Calculated properties

compound, case, functional, remark, result
"TiN (100), bare", "reaction HBpin → C6H12BO2* + H* (by C-H scission, with the H going to the surface's N; HBpin = pinacolborane), A = 1.16 nm² per cell", RPBE//r2SCAN+rVV10, r2SCAN+rVV10 missed its lab check on barriers, Ea from the adsorbed state 1.50 eV; energy of the transition state with respect to the separated reactants 1.68 eV
dimer-reconstructed Si(100)-(2×1) surface with each dimer atom capped by one H, "etch step (*Si)2SiF2 + HF(g) → (*Si)SiF3 + *SiH (HF breaking the Si-Si back bond; once the site has reacted with 1 HF), surface area of 1.18 nm² per cell", r2SCAN+rVV10, this method missed its lab check on barriers, "intrinsic activation energy (relative to the adsorbed reactant) 1.44 eV; ETS − E_separated reactants 1.14 eV; Eb,rev 2.43 eV"
α-cristobalite SiO₂(101) with 4.9 Q3 silanols (single Si-OH) per nm², "reaction O-InMe2* + O3 → O-InMe(CH2-OOOH)* (oxidant's insertion; following O-H* + InMe3 → O-InMe2* + CH4; the grafted In is bonded to one O and one OH of the surface), A = 1.63 nm² per surface cell", RPBE//r2SCAN+rVV10, not checked against measurements; an electron probably moves on adsorption; one determinant describes ozone poorly; the surface has already gained unpaired spins, "activation barrier from the adsorbed state 0.66 eV; overall barrier height, largest energy difference between any state and a later, higher one 0.87 eV"
otherwise Cl-terminated Si(001)-(2×1), "reaction Br* + H* → HBr(g) (recombinative desorption) at the two atoms of one dimer (Ge-Br and Ge-H), in-plane supercell area of 2.36 nm²", HSE06-D3(BJ)//r2SCAN+rVV10, r2SCAN+rVV10 missed its lab check on barriers, energy barrier 1.73 eV; E(TS) − E(adsorbed products) 0.15 eV; effective barrier with desorption included (largest climb from any state to a later one along the reaction path) 2.32 eV
"amorphous Si2N2O with 1.7 NH2, 3.4 OH and 3.4 NH per nm²", "etch step (*O)SiF3 + HF(g) → *OH + SiF4(g) (HF breaking the last Si-O back bond; once the site has reacted with 2 HF; the site also has a dative bond to *NH2), at the Si that starts bonded to F at 1.64, F at 1.64, F at 1.67, N at 1.75 and O at 1.77 Å, whose 1.77 Å bond breaks, 1.18 nm² cell", rev-vdW-DF2//r2SCAN+rVV10, "r2SCAN+rVV10 missed its lab check on barriers; a higher saddle may lie on the way; its edge-sharing tetrahedra may be unusually reactive; one patch of a glass that a learned potential made; one site of one small amorphous model; the reference surface relaxed to a lower form; the saddle covers only a later part of the step; the surface is metastable, as it has a lower form", energy barrier from the adsorbed reactants to the transition state 1.73 eV; energy of the transition state with respect to the infinitely separated reactants 1.05 eV
"hydroxylated monoclinic HfO2(-111), with 2.3 terminal OH and 2.3 bridging OH per nm²", "reaction HfCl4 → HfCl3* + Cl*, 1.31 nm² cell", optB88-vdW//r2SCAN+rVV10, r2SCAN+rVV10 missed its lab check on barriers; a higher saddle may lie on the way; other bonds change too, Ea from the adsorbed state 0.32 eV; energy of the transition state with respect to the separated reactants -2.35 eV
amorphous Si3N4 with 4.3 NH2 and 4.3 NH per nm², "reaction [C5H7O2]* + Hf(NEtMe)4 → NEtMe* + [C5H7O2]Hf(NEtMe)3 (Hf(NEtMe)4 = tetrakis(ethylmethylamido)hafnium) at a full inhibitor layer of acetylacetone (enol) (bound by Hacac + NH2* → C5H7O2* + NH3; 3.4 per nm²), less one molecule per cell,, 1.16 nm² cell", optB88-vdW//r2SCAN+rVV10, "not checked against measurements; crowded by its periodic images; from a constrained structure, not a true saddle; its edge-sharing tetrahedra may be unusually reactive; one patch of a glass that a learned potential made; the slab has a lower form", Ea from the adsorbed state 3.97 eV
bare α-Al2O3(0001), "reaction Hf(NEtMe)4 → Hf(NEtMe)3* + NEtMe* (dissociative adsorption), 1.37 nm² cell", RPBE//r2SCAN+rVV10, r2SCAN+rVV10 missed its lab check on barriers; the saddle may be that of another motion, activation barrier from the adsorbed state 0.45 eV; ETS − E(separated reactants) -1.91 eV; energy barrier of the reverse step 0.24 eV
otherwise H-terminated Ge(001)-(2×1), "reaction H2Se(g) → SeH* + H* (dissociative adsorption) at the two atoms of one dimer (bare Ge and bare Ge), A = 2.56 nm² per surface cell", HSE06-D3(BJ)//r2SCAN+rVV10 with a ωB97M-V cluster correction, r2SCAN+rVV10 missed its lab check on barriers, activation barrier from the adsorbed state 0.31 eV; ETS − E(separated reactants) -0.45 eV; energy barrier of the reverse step 1.70 eV
clean W(110) surface, "reaction [C5H14NSi]* + Hf(NEtMe)4 → NEtMe* + [C5H14NSi]Hf(NEtMe)3* (Hf(NEtMe)4 = tetrakis(ethylmethylamido)hafnium) at a full inhibitor layer of (dimethylamino)trimethylsilane (bound by SiMe3(NMe2) → SiC5H14N* + ½ H2; 2.0 per nm²), A = 1.48 nm² per cell", rev-vdW-DF2//r2SCAN+rVV10, "not checked against measurements; from a constrained structure, not a true saddle; its electronic state is in doubt", Ea from the adsorbed state 2.65 eV
Ir(111) clean surface, "reaction Cl* + H* → HCl (ligand's removal by adsorbed hydrogen; following HCl → Cl* + H*), A = 1.02 nm² per surface cell", r2SCAN+rVV10, not checked against measurements, "energy barrier 1.25 eV; reverse activation barrier measured from the adsorbed final state 0.04 eV; overall reaction barrier, maximum energy rise from any state to a subsequent state, including product desorption 1.55 eV"
"AlN(0001) with a mixed 3:1 NH₂:NH₃ termination, one group on every top Al atom", "reaction N-H* + HfCp(NMe2)3 → N-Hf(C5H5)(NMe2)2* + HNMe2 (HfCp(NMe2)3 = (cyclopentadienyl)tris(dimethylamido)hafnium), A = 1.00 nm² per cell", rev-vdW-DF2//r2SCAN+rVV10, r2SCAN+rVV10 missed its lab check on barriers; the polar slab has an unscreened field; the product isn't quite the equation's, Ea from the adsorbed state 2.21 eV; energy of the transition state with respect to the separated reactants 1.54 eV
unfunctionalized a-InGaZnO₄, "reaction SiH2Cl2 → SiH2Cl* + Cl* (dissociative adsorption), in-plane supercell area of 1.16 nm²", r2SCAN+rVV10, this method missed its lab check on barriers; a lower path may exist; no saddle was found; one patch of a glass that a learned potential made, activation barrier (from the start of the path) 0.00 eV
clean C54-TiSi₂(001), "reaction Mo(NtBu)2(NMe2)2 → Mo(NtBu)(NMe2)2* + NtBu* (Mo(NtBu)2(NMe2)2 = bis(tert-butylimido)bis(dimethylamido)molybdenum), A = 1.57 nm² per cell", optB88-vdW//r2SCAN+rVV10, r2SCAN+rVV10 missed its lab check on barriers; a lower path may exist; includes a rearrangement of the surface; other bonds change too; the adsorbed molecule has a nearly broken bond; the slab has a lower form, Ea from the adsorbed state 0.28 eV
"hydroxylated hexagonal La2O3(0001), with 10.0 OH per nm²", "reaction O-H* + AlCl3 → O-AlCl2* + HCl (first ligand exchange), 1.20 nm² cell", HSE06-D3(BJ)//r2SCAN+rVV10, r2SCAN+rVV10 missed its lab check on barriers; the saddle may be that of another motion, "reaction barrier starting from an intermediate, E_act 1.43 eV; ETS − E(separated reactants) -3.08 eV; backward barrier from an intermediate 1.11 eV; overall reaction barrier, maximum energy rise from any state to a subsequent state, including product desorption 1.89 eV"
"hydrogenated amorphous silicon carbonitride (a-SiCN:H, 39 at.% H, Si₃₆N₂₂C₂₈H₅₄ cell)", "reaction Si-H + NH3 → Si-NH2 + H2 of one molecule with one Si-H bond, averaged over 3 representative bonds", PBE0-D3(BJ) on r2SCAN+rVV10 geometries, "barely checked against measurements; the glass is a bond-switching model; probably about 0.2 eV too low, to judge by coupled cluster on molecules", barrier height from the molecule's lowest-energy configuration adjacent to the bond 1.96 eV